Calculated properties

Task: estimate the r²SCAN result for Sc8GeP3Se4 (R-3m).
Answer: dip position in the reflection spectrum 490 nm and dip reflectivity R_dip 30 %

Task: estimate the r²SCAN result for YMgNi2In4 (Amm2).
Answer: dip position in the reflection spectrum 670 nm and dip reflectivity R_dip 52 %